HSE06 predicts that a neutral Snᵢ center in MgZnSn₃O₈ (No. 8) (26-atom cell) has a maximum host-atom displacement Δr_max of 1.813 Å.

r2SCAN predicts that a neutral La-on-Ni antisite in La4NiGa3 (Pmm2) (32-atom cell) has a maximum host-atom displacement Δr_max of 0.979 Å.

r2SCAN predicts that a neutral Scᵢ center in ScGaO₃ (No. 146) (40-atom cell) has a maximum host-atom displacement Δr_max of 1.048 Å.

r2SCAN predicts that a neutral N interstitial in Zr4C3P (R-3m) (32-atom cell) has a maximum host-atom displacement Δr_max of 0.234 Å.

r2SCAN gives a neutral Te(Se) center in Sn₄SeTe₃ (No. 13) (32-atom cell) (remark: doubtful: the cells may differ in a second way, such as a distortion that only some of them made, so their differences needn't come from the stated change) a maximum host-atom displacement Δr_max of 0.198 Å.

r2SCAN predicts that a neutral B interstitial in Mg2Ga (R32) (24-atom cell) has a maximum host-atom displacement Δr_max of 0.833 Å.

r2SCAN predicts that a neutral H interstitial in GaF3 (R-3c) (32-atom cell) has a maximum host-atom displacement Δr_max of 0.308 Å.

r2SCAN gives a neutral Bᵢ center in Ni₂B (No. 62) (24-atom cell) a maximum host-atom displacement Δr_max of 0.615 Å.